Calculated properties

PBEsol gives GdGa3O6 (Cm) a crystallographic density Dx of 6.344 g/cc, a mean NN distance of 1.902 Å, a unit cell dimension a of 12.63 Å, a b-axis lattice constant of 3.232 Å, a lattice constant c of 6.035 Å and an angle β between the conventional lattice vectors a and c of 100.7 degrees.

PBE+D3(BJ) predicts that W3ReS2Se6 (P3m1) has a crystallographic density Dx of 9.304 g/cc, a mean NN distance of 2.491 Å, a unit cell dimension a of 3.229 Å, a lattice constant c of 25.21 Å and an average distance from the Re site to its 6 nearest neighbors of 2.528 Å.